Calculated properties

TiSi2-type TiGe2
functional: HSE12
electronic DOS in a window of about ±0.2 eV centered on the Fermi energy: 0.237 states/eV per atom

tetragonal Ag4SiO4 (P4_2/n, tetragonal), Sb atom occupying a Si lattice site, 1 of 4 replaced
functional: DFT-HSE06
theoretical HOMO-LUMO energy gap ΔE_HL: 0.000 eV

orthorhombic ordered W0.5Mo0.5Se0.5Te1.5 (Pmm2, orthorhombic), neutral Te-on-W antisite defect (next to 6 Te), relative to the pure elements, supercell of 24 atoms
functional: rev-vdW-DF2
remark: doubtful: it includes the strain energy of another functional's geometry
formation enthalpy: 2.6 eV

tetragonal ScNi2Ge2 (I4/mmm, tetragonal), Y atom occupying a Sc lattice site, 1 of 5 replaced
functional: DFT-PBEsol
electronic DOS in a window of about ±0.4 eV centered on the Fermi energy: 0.706 states/eV per atom

monoclinic Mg2AgInS4 (Cm, monoclinic)
functional: DFT (LDA)
theoretical max. energy gap near E_F: 0.366 eV
theoretical HOMO-LUMO energy gap ΔE_HL: 0.366 eV

rhombohedral ordered Ga0.625Al0.375As (R3m, rhombohedral)
functional: DFT-PBEsol
theoretical max. energy gap near E_F: 0.708 eV
theoretical HOMO-LUMO energy gap ΔE_HL: 0.708 eV

Pd2GeSi (P21)
functional: r2SCAN+rVV10
electronic DOS in a window of about ±0.2 eV centered on the Fermi energy: 0.282 states/eV per atom

tetragonal Sr2CaCu2 (P4/mbm, tetragonal), neutral Sr-on-Ca antisite defect, periodic cell with 30 atoms
functional: DFT-PBEsol
electronic DOS in a window of about ±0.4 eV centered on the Fermi energy: 0.635 states/eV per atom

CaCu2Au2Al8 (C2/m)
functional: DFT-PBEsol
theoretical bandgap energy: 0.0 eV

orthorhombic CuAgSn8 (C222, orthorhombic)
functional: WC
remark: doubtful: it includes the strain energy of another functional's geometry
AgSn4–CuSn4 mixing energy (Ccce endmembers as reference): 0.421 meV per atom

hexagonal Fe3Al2Si(10-10) surface (P6_3/mmc, hexagonal), 4.1-Å-thick slab
functional: DFT-r2SCAN
surface formation energy: 1.9 J/m^2

Zr5GaSn3 (P63/mcm), Hf substituting for Zr (8-fold site), 1 in 20
functional: HSEsol
electronic DOS in a window of about ±0.4 eV centered on the Fermi energy: 0.487 states/eV per atom

tetragonal Co3CuAl2 (P4mm, tetragonal)
functional: DFT-r2SCAN
magnetic moment per atom: 0.6 μB/atom

tetragonal FePt2Ni (P4/mmm, tetragonal), Ge atom occupying a Fe lattice site, 1 of 8 replaced
functional: DFT-r2SCAN
electronic DOS in a window of about ±0.4 eV centered on the Fermi energy: 0.625 states/eV per atom
spin polarization near the Fermi level: -57.46 %
total spin moment m_s of the cell: 36.98 μ_B
maximum spin magnetic moment on a single atom: 3.503 μ_B

hexagonal Zr3SnTe8 (P6_3mc, hexagonal), neutral Te vacancy (site 4 of 4), periodic cell with 24 atoms
functional: DFT-r2SCAN
electronic DOS in a window of about ±0.4 eV centered on the Fermi energy: 0.318 states/eV per atom

hexagonal HfPdSi(10-10) surface (P-62m, hexagonal), 13.2-Å-thick slab
functional: r2SCAN+rVV10+SOC
electronic DOS in a window of about ±0.2 eV centered on the Fermi energy: 0.301 states/eV per atom

NiAs-type AlP, O atom occupying a P lattice site, 1 of 24 replaced
functional: DFT-r2SCAN
lattice constant a: 3.567 Å
unit-cell parameter c: 5.756 Å
relative change in volume per atom: -0.469 %

monoclinic ordered Sn0.5Si2.5N4 (Pm, monoclinic)
functional: DFT-HSE06
theoretical bandgap energy: 4.6 eV

tetragonal CaPbTe2 (P4/mmm, tetragonal)
functional: revTPSS
volume per atom: 34 Å3/atom

tetragonal CaMgIn(100) surface (P4/nmm, tetragonal), 4.4-Å-thick slab
functional: DFT-r2SCAN
mean NN distance: 3.039 Å
z_max − z_min of the slab's atomic positions: 2.123 Å
shortest interatomic distance d_min: 2.969 Å

monoclinic Ag8InGa2 (Cm, monoclinic)
functional: optB88-vdW
remark: doubtful: it includes the strain energy of another functional's geometry
E_form: 0.0 eV/atom

tetragonal ScRh2Pt (P4/mmm, tetragonal), Zr atom occupying a Sc lattice site, 1 of 8 replaced
functional: DFT-PBEsol
electronic DOS in a window of about ±0.4 eV centered on the Fermi energy: 0.855 states/eV per atom

orthorhombic Sc3RhNi2SiGe2 (Amm2, orthorhombic)
functional: DFT (LDA)
electronic DOS in a window of about ±0.4 eV centered on the Fermi energy: 0.541 states/eV per atom

triclinic ordered Sn0.75Ge0.25SeS (P1, triclinic)
functional: r2SCAN+D3(BJ)
crystallographic density D_x: 4.186 g/cc
mean NN distance: 2.385 Å
lattice constant a: 6.246 Å
lattice parameter b: 6.370 Å
unit-cell parameter c: 8.820 Å
average distance from Ge to its 4 nearest neighbors: 2.268 Å